With DFT-PBE, we obtain for Cu1 Ru1 (space group C2/m, No. 12) (using the NiCu cell parameters) a computed E_g of 0.00 eV.